r2SCAN meta-GGA predicts that CuMo6S8 Chevrel phase has a formation energy of -0.74 eV per atom.